| crystal | symmetry | case | theory | average DOS within approximately ±0.4 eV of the Fermi level [states/eV per atom] |
|---|---|---|---|---|
| WPt6Zn | P4/mmm | neutral W vacancy, 32-atom cell | r2SCAN meta-GGA | 0.564 |
| orthorhombic MoNiSi | Pnma | - | SOGGA | 0.710 |